ordered Zr0.25Ti0.75O2 (P-4m2), -2.4% biaxial strain in the (110) plane
functional: DFT-PBE
theoretical Eg: 1.97 eV

α-HGaO2 (Pnma), +0.75% uniaxial strain along [010]
functional: HSE06@PBE
theoretical Eg: 5.30 eV
observed: HGaO2 (α, orthorhombic, Pnma): optical gap 5.27 eV (direct allowed, sol-gel film on quartz annealed at 300 C, UV-VIS absorption)

In5Sc3N8 (P-42m)
functional: DFT (LDA)
theoretical Eg: 1.32 eV

KAgO (I4/mmm)
functional: HSE06@PBE
theoretical Eg: 2.97 eV